When the reaction O-H* + Ru(PhEt)(Et-chd) → O-Ru(Et-chd)(PhEt·H)* (Ru(PhEt)(Et-chd) = (1-ethyl-1,4-cyclohexadiene)(ethylbenzene)ruthenium) on methylated a-SiO2 representing SiOCH, with surface densities of 2.8 nm⁻² for Si-CH3 and 1.4 nm⁻² for OH (slab cell with a surface area of 1.45 nm²) is calculated with r2SCAN+rVV10 (remark: this method missed its lab check on barriers; a lower path may exist; one patch of a glass that a learned potential made; the slab may have a lower form), the transition-state energy relative to the adsorbed state is 1.38 eV and the saddle-point energy relative to the isolated reactants is 0.47 eV.
We ran RPBE//r2SCAN+rVV10 on the reaction GeH2* → GeH* + H* (decomposition of an adsorbed fragment; the group's H moves to a surface Si atom that is two bonds from its site) bridging the two atoms of one dimer (Si and Si) on Si(001)-(2×1) with no spectator adsorbates around the reaction site (lateral cell area of 2.36 nm²) (remark: r2SCAN+rVV10 missed its lab check on barriers; the path was followed in a higher electronic state) and found that its forward reaction barrier, E_a,fwd is 0.73 eV and its activation energy of the reverse reaction is 1.02 eV.